First-principles data

* α-cristobalite SiO2(101) surface with 4.9 single silanol groups/nm², reaction O-SiH2(NHtBu)* + H → O-SiH(NHtBu)* + H2 (hydrogen abstraction by a radical; following O-H* + SiH2(NHtBu)2 → O-SiH2(NHtBu)* + tBuNH2; the grafted Si is bonded to one O of the surface), lateral cell size 1.63 nm²: r2SCAN+rVV10 reaction-induced change in the cell's outward surface dipole, with any gaseous byproduct removed, relative to the surface before the step -0.05 e Å
* NH2/H-terminated Si(100)-(2×1) (one of each per dimer, all NH2 on one side of the row), etch step (*Si)2(*SiH)Si(NH2) + HF(g) + H2O(g) → (*Si)2SiF(NH2) + *SiH2 + H2O(g) (HF breaking the Si-Si dimer bond, with H2O as the proton's relay), 1.18 nm² slab model: r2SCAN+rVV10 dipole change Δμ per cell along the outward surface normal (TS minus starting surface) 0.44 e Å, TS Hirshfeld charge (reacting F atom) -0.16 e, TS Hirshfeld charge (reacting O atom) -0.12 e, Δμ per cell along the outward normal (final minus initial surface, any gaseous product removed) 0.04 e Å